DFT results

Calculations on Cu$_2$HfP$_2$ (P-3m1) with vdW-DF3-opt2 (remark: doubtful: it includes the strain energy of another functional's geometry) yield an energy of formation of -0.63 eV per atom.

Calculations on CuHfInSe$_3$ (Cmcm) with DFT (LDA) (remark: doubtful: it includes the strain energy of another functional's geometry) yield an energy of formation of -0.80 eV per atom.

Calculations on TiNbCu2Si4 (P4mm) with DFT-PBEsol yield an energy of formation of -0.54 eV per atom.

With r2SCAN+SOC, we obtain for Rh$_5$Ti (Cmmm) an energy of formation of -0.44 eV per atom.